Simulation summary

Calculations on Ba2ZrSnO6 in P4/mmm with DFT (PBE) yield a V/N of 14.9 A^3/atom.

With DFT (PBEsol), we obtain for La2TiNiO6 (lanthanum titanium nickel oxide) in P4/mmm a density of states within about 0.2 eV of the Fermi energy of 0.182 states/eV per atom and a near-E_F spin polarization of 5.61 %.

Calculations on Al2PAs in R3m ((0001) plane strained biaxially by +1.5%) with HSE06@PBE yield a calculated minimum vertical band gap of 2.754 eV.

With PET-OMAD-S (machine-learned potential), we obtain for a 2D slab of MoSSe a lowest ω_opt(Γ) (< 0 if imaginary) of 122.4 1/cm.